First-principles data

Within r2SCAN+rVV10, CrGeO5 (space group P4/n) is found to have a mass density of 4.28 g cm⁻³, an energy above the convex hull of competing phases of 194 meV per atom and an E_coh of 4.74 eV per atom.
Within r2SCAN+rVV10, Sr3BSbN2 (space group Pnma) is found to have a mass density of 3.86 g cm⁻³, an energy above the convex hull of competing phases of 55 meV per atom and an E_coh of 4.76 eV per atom.
Within r²SCAN, ULa2O3Te2 (space group P4/nmm) is found to have a mass density of 7.84 g cm⁻³, an energy above the convex hull of competing phases of 47 meV per atom, an E_coh of 6.26 eV per atom and a DOS at EF of 0.05 per eV per atom.
Within r²SCAN, Ta6Sr5O20 (space group P-1) is found to have a mass density of 7.10 g cm⁻³, an energy above the convex hull of competing phases of 17 meV per atom and an E_coh of 6.97 eV per atom.